Simulation summary

We ran DFT (r2SCAN) on an O vacancy with added H near the interface of HfO2/SiO2 on Si0.75Ge0.25(001) strained to Si (0.1 Å into the amorphous SiO2 from interface 1, the upper (001) face of Si0.75Ge0.25 against SiO2) (remark: one site in one model; not checked against measurements) and found that its binding energy (positive if bound) relative to interstitial H 6.6 Å into the Si0.75Ge0.25 (Fermi level at the VBM of Si0.75Ge0.25) is 0.78 eV, its binding energy (positive if bound) relative to interstitial H 6.6 Å into the Si0.75Ge0.25 (Fermi level at mid-gap of Si0.75Ge0.25) is 0.78 eV and its binding energy (positive if bound) relative to interstitial H 6.6 Å into the Si0.75Ge0.25 (Fermi level at the CBM of Si0.75Ge0.25) is 0.61 eV.